First-principles data

Calculations on a vacancy of P in zinc-blende GaP (F-43m) (charge +3, atom: P with 4 Ga at 2.29 to 2.41 Å, 3.9 Å from the defect) with HSE06 ΔSCF on r2SCAN geometries (remark: such values missed their lab check, which had only other elements; one k-point can split like atoms by about 0.3 eV) yield an EB(P 2p) − EB(P 2p, perfect crystal) of 0.97 eV. With HSE06 ΔSCF on r2SCAN geometries, we obtain for a nearest-neighbor P_Si–V_Hf pair in hafnon (HfSiO4) (charge -1, atom: P with 4 O at 1.50 to 1.56 Å, part of the defect) (remark: such values missed their lab check, which had only other elements) a P 2p BE shift referenced to the phosphorus-on-silicon defect with charge +1 of -1.15 eV.